Calculated properties

Cd2AsCl2 (space group P2_1/c, No. 14), selenium substitutional on chlorine (Se_Cl), site 4e at 0.42 0.2 0.92; r²SCAN+rVV10 with HSE06 band edges; ε(0/−) − Ev 0.03 eV; Ec − ε(0/−) 1.88 eV
Ba3Sb2S7 (space group C2/c, No. 15), fluorine substitutional on sulfur (F_S), site 8f at 0.25 0.1 0.63; r²SCAN+rVV10 with HSE06 band edges (remark: further charges may be stable); ε(+/−) − Ev 1.25 eV; Ec − ε(+/−) 1.53 eV
Na8Ga2O7 (space group P2_1/c, No. 14), magnesium substitutional on sodium (Mg_Na), site 4e at -0.0 0.23 0.13; HSE06 (remark: further charges may be stable); ε(+/0) − Ev 3.90 eV; Ec − ε(+/0) 0.07 eV
Sr5Ge2N6 (space group C2/c, No. 15), oxygen substitutional on nitrogen (O_N), site 8f at 0.06 0.46 0.37; HSE06; ε(+/0) − Ev 2.51 eV; Ec − ε(+/0) 0.00 eV
Y4Zr3O12 (space group P-1, No. 2), vacancy on the yttrium sublattice (V_Y), site 2i at 0.3 0.13 0.61; r²SCAN with HSE06 band edges (remark: further charges may be stable); ε(3+/2+) − Ev 0.80 eV; Ec − ε(3+/2+) 5.03 eV; ε(2+/+) − Ev 1.02 eV; Ec − ε(2+/+) 4.81 eV; ε(+/0) − Ev 1.30 eV; Ec − ε(+/0) 4.53 eV
HfZrO4 (space group Pc), Al on Hf's site next to W on Hf's site, an ordered alloy; HSE06 (remark: some electrons of Al_Hf–W_Hf(-4) may be the host's own; Al_Hf–W_Hf(-4) may not be converged); ε(2−/4−) − Ev 5.15 eV; Ec − ε(2−/4−) 0.43 eV
Ba5SnTe6 (space group C2/m, No. 12), tin-on-tellurium antisite (Sn_Te), site 4i at 0.26 0 0.74; HSE06 (remark: further charges may be stable); ε(4+/2+) − Ev 1.07 eV; Ec − ε(4+/2+) 1.23 eV; ε(2+/0) − Ev 1.25 eV; Ec − ε(2+/0) 1.05 eV; ε(0/−) − Ev 1.40 eV; Ec − ε(0/−) 0.90 eV
Bi2O3 (bismuth(III) oxide) (space group P-42_1c, No. 114), zirconium substitutional on bismuth (Zr_Bi); r²SCAN with HSE06 band edges; ε(+/0) − Ev 2.67 eV; Ec − ε(+/0) 0.00 eV
Al2BiSb (space group I-42d, No. 122), magnesium substitutional on aluminum (Mg_Al); r²SCAN+rVV10 with HSE06 band edges; ε(0/−) − Ev 0.03 eV; Ec − ε(0/−) 1.24 eV
α-quartz silica (space group P3_221, No. 154), magnesium substitutional on silicon neighboring a carbon substitutional on silicon (Mg_Si–C_Si); PBE0 (remark: C_Si–Mg_Si(+2) can rearrange into a lower defect; the host may rearrange around C_Si–Mg_Si(+2); the host may rearrange around C_Si–Mg_Si(+1); C_Si–Mg_Si can rearrange into a lower defect); ε(2+/+) − Ev 0.89 eV
monoclinic gallium(III) oxide, indium substitutional on gallium neighboring a beryllium substitutional on gallium (In_Ga–Be_Ga); PBE0; ε(+/0) − Ev 0.94 eV; ε(0/−) − Ev 1.55 eV
wurtzite aluminum nitride, beryllium substitutional on aluminum (Be_Al); HSE06; ε(0/−) − Ev 1.01 eV; Ec − ε(0/−) 4.58 eV
Al4SnSe7 (space group Pc, No. 7), magnesium substitutional on aluminum (Mg_Al), site 2a at 0.5 0.07 0.0; r²SCAN+rVV10 with HSE06 band edges; ε(0/−) − Ev 0.73 eV; Ec − ε(0/−) 2.48 eV
SrLa2S2F4 (space group I4/mmm, No. 139), zirconium substitutional on lanthanum (Zr_La); r²SCAN with HSE06 band edges (remark: further charges may be stable); ε(+/0) − Ev 2.15 eV; Ec − ε(+/0) 0.59 eV
wurtzite-derived magnesium germanium nitride, aluminum substitutional on magnesium (Al_Mg); r²SCAN with HSE06 band edges; ε(+/0) − Ev 4.09 eV; Ec − ε(+/0) 0.05 eV
Ba3P6O6N8 (space group P-3), C on O's site; r²SCAN with HSE06 band edges (remark: further charges may be stable); ε(+/0) − Ev 1.41 eV; Ec − ε(+/0) 4.62 eV; ε(0/−) − Ev 2.75 eV; Ec − ε(0/−) 3.28 eV; ε(−/2−) − Ev 3.61 eV; Ec − ε(−/2−) 2.42 eV